Simulation summary

Formula & Space group & System & Theory & Remark & Result & expt. \\
\hline
Co₂FeVO₆ & P-1 & - & PBE+U & - & formation enthalpy -1.69 eV per atom & - \\
SiC & Imm2 & - & GGA-PBE & - & elastic-constant Debye temperature TD 984.9 K & SiC (3C, F-43m): Debye temperature 1200 K (quoted as acoustic-phonon Debye temperature, approximate) \\
berlinite AlPO4 & P3121 & -2% biaxial strain in the (0001) plane & PBE+D3(BJ) & - & computed bandgap energy 5.60 eV & unstrained AlPO4 (phase not stated): optical gap 8.1 eV \\
olivine-type Mg₂SnS₄ & - & +2.4% axial strain in the [010] direction & LDA & - & mh* (harmonic average over directions) 0.883 mₑ & - \\
Sr₂HfRuO₆ & C2/m & - & HSE06 & - & magnetic moment per atom 0.20 μB per atom & - \\
W4S7Se & P3m1 & +5.4% shear strain between [1-100] and [0001] & PBE+D3(BJ) & - & mh* (harmonic average over directions) 0.813 mₑ; strain energy Es 3.225 meV/atom; σ_shear 0.927 GPa & - \\
HgZn₄S₃Se₂ & Cm & - & WC & doubtful: the gap is so narrow that the bands may be inverted & mh* (harmonic average over directions) 0.182 mₑ & - \\
AgCuAl₂ & Cm & - & GGA-PBEsol & - & density of states within about 0.2 eV of the Fermi energy 0.327 states/eV per atom; average Fermi velocity 9.869 10⁵ m/s & - \\
VSnSe₄ & P-3m1 & - & PBE+D3(BJ) & - & DOS spin polarization near EF 69.77 %; max. atomic spin moment ms 1.285 μ_B & - \\
TiWNi₄ & C2/m & - & GGA-PBE & - & distance from tungsten to the closest atom in its first coordination shell 2.576 Å; first-shell W bond distance (max.) 2.749 Å & - \\
Tl3NbS2Se2 & Fmm2 & - & GGA-PBEsol & - & cell volume per atom 28.4 Å^3/atom & - \\
Mg₂GeSiO₆ & R3 & R3 atomic arrangement with 100% mixed pairs & GGA-PBE & - & unit-cell parameter a 4.968 Å; unit-cell edge length c 12.98 Å; mass per unit volume 4.404 g/cm^3; average nearest-neighbor distance 1.862 Å & - \\
InAlSe3 & Cm & - & revPBE+D3(BJ) & - & mh* (harmonic average over directions) 0.825 mₑ & - \\
Cd₂Zn₂S₃Se & P3m1 & +1.5% [0001] uniaxial strain, lateral dimensions fixed & GGA-PBEsol & - & average nearest-neighbor distance 2.430 Å; distance from selenium to the closest atom in its first coordination shell 2.454 Å; first-shell Se bond distance (max.) 2.464 Å & - \\
TiV4Si3 & I4/mcm & +1.5% biaxial strain in the (001) plane & LDA & doubtful: the average over energy may be far from the value at the Fermi level itself, and can even change the other way & density of states within about 0.4 eV of the Fermi energy 0.852 states/eV per atom & - \\
InAlAsSb & P3m1 & - & GGA-PBE & - & K0 49 GPa & - \\
GdN & Fm-3m & - & r²SCAN+D3(BJ) & - & formation enthalpy -1.91 eV per atom & formation enthalpy -331 kJ/mol (rock salt) \\
SiGe & Cm & at 1 GPa & GGA-PBE & - & first-shell Ge bond distance (max.) 2.495 Å; volumetric strain -1.425 % & - \\
Zr4NbN5 & R-3m & - & r²SCAN & - & cell volume per atom 11.8 Å^3/atom & - \\
α-Sn & Fd-3m & at 2 GPa & GGA-PBEsol & - & D(EF) 0.044 states/eV per atom & - \\
Ru₃C & Cmcm & at 6 GPa & GGA-PBE & - & density of states within about 0.2 eV of the Fermi energy 0.924 states/eV per atom & - \\
delta3-MoN & - & - & GGA-PBEsol & doubtful: the average over energy may be far from the value at the Fermi level itself, and can even change the other way & density of states within about 0.4 eV of the Fermi energy 0.402 states/eV per atom & - \\
B₂Te₅ & I4/m & - & GGA-PBE & - & computed bandgap energy 0.63 eV & - \\
Ge₃Si₈C & Cm & - & r²SCAN & - & unit-cell parameter a 8.886 Å; cell parameter along the b axis 3.763 Å; unit-cell edge length c 14.92 Å; mass per unit volume 3.168 g/cm^3; average nearest-neighbor distance 2.222 Å; lattice parameter β (conventional cell) 107.2 deg & - \\
YScInN3 & I4mm & +1.5% biaxial strain in the (110) plane & r²SCAN & - & computed bandgap energy 1.07 eV & - \\
BaZnF4 & R-3m & - & HSE06@PBE & - & computed bandgap energy 5.94 eV & - \\
Zr₃Si₃N₈ & R3 & (0001) biaxial strain, ε = -1.5% & MACE-MPA-0 (machine-learned potential) & - & cell volume per atom 11.7 Å^3/atom & - \\
InAl₃As₄ & R3m & (0001) biaxial strain, ε = -0.8% & GGA-PBE & - & cell volume per atom 24.7 Å^3/atom & - \\
In5GaPAs5 & P3m1 & - & r²SCAN & - & cell volume per atom 27.1 Å^3/atom & - \\
Zn₂SeS & P-4m2 & (001) biaxial strain, ε∥ = +2%, ε⊥ = 0 & GGA-PBEsol & without LO-TO splitting & top zone-centre optical mode 268 1/cm & - \\
NiAs₃ & Im-3 & cell parameters taken from NiP₃ & GGA-PBEsol & - & density of states within about 0.4 eV of the Fermi energy 0.422 states/eV per atom & - \\
rutile TiO₂ & - & (001) biaxial strain, ε = +2.25% & Buckingham (force field) & without LO-TO splitting & top zone-centre optical mode 807 1/cm & unstrained TiO2 (rutile, P42/mnm): highest zone-centre phonon 826 cm⁻¹ (B2g, highest Raman-active mode) \\